Computed values

| formula | case | method | remark | result |
|---|---|---|---|---|
| C at the Σ13 (431)[-111] STGB in bcc W | one solute atom per 1.02 nm² | DFT (r2SCAN) | only its sign was checked against measurements | Rice-Wang change in work of separation per solute atom, solute left in its as-cleaved position (negative if embrittling) 0.24 eV; Δ(2γ_int), solute left at its as-cleaved site 0.04 J/m2 |
| Si impurity at the coincidence interface of (111)-oriented Cu and (0001)-oriented Ti | one solute atom per 0.66 nm², matched at 4:3 surface cells, rotated by 30°, Ti strained by -0.6% and -0.6% | DFT (r2SCAN) | this method missed its lab check; an idealized interface, with no sites tried inside the Ti; the conductor would break within itself first | Rice-Wang ΔW<sub>sep</sub> per solute, solute retained on the cleaved Cu surface (< 0 embrittling) -0.04 eV; ΔW<sub>sep</sub> per unit area, solute staying with the Cu slab on separation -0.01 J/m2 |